TiTaCN (P3m1, trigonal) by PBEsol → E_f -0.87 eV per atom
PtAgRhAl (Pmmm, orthorhombic) by PET-OMat-S (machine-learned potential) → E_f -0.40 eV per atom
InSb₃Se₂Te₄ (Pm, monoclinic) by r²SCAN+rVV10 (remark: doubtful: it includes the strain energy of another functional's geometry) → E_f -0.26 eV per atom
ordered Ga₀.₅Al₀.₅N (Cm, monoclinic) by SevenNet-0+D3(BJ) (machine-learned potential) → E_f -1.09 eV per atom